{"compound": "Be1 Cd1 Sn4 Te8 Zn2", "space_group": "P-1, no. 2", "method": "DFT (PBEsol)", "mean interatomic distance between beryllium and its 6 nearest neighbouring atoms [angstrom]": 2.754}